First-principles data

PET-MAD-S 1.6 (machine-learned potential) gives hexagonal TiNbAlC [P63mc] a single-crystal elastic constant C44 of 137.2 GPa, a VRH Poisson's ratio of 0.197, a polycrystalline longitudinal elastic wave velocity v_l of 7.674 km s⁻¹, a transverse wave speed c_T in a polycrystalline solid of 4.712 km s⁻¹ and a θ_D^el of 640.8 K.

SevenNet-l3i5 (machine-learned potential) gives tetragonal InGa3Al2N6 [P-4m2] a single-crystal elastic constant C44 of 120.6 GPa.

SevenNet-0 (machine-learned potential) predicts that rhombohedral CsRbO6Cl2 [R3m] has a single-crystal elastic constant C44 of 4.51 GPa, a maximum phonon frequency at Γ (simulation cell) of 854.9 cm⁻¹, a formation energy referenced to the R3m phases of RbO3Cl and CsO3Cl of 2.651 meV/atom, a VRH Poisson's ratio of 0.327, a polycrystalline longitudinal elastic wave velocity v_l of 2.508 km s⁻¹ and a transverse wave speed c_T in a polycrystalline solid of 1.273 km s⁻¹.

PET-OMAD-S (machine-learned potential) predicts that rhombohedral Y2ScAlN4 [R3m] has a single-crystal elastic constant C44 of 118.4 GPa.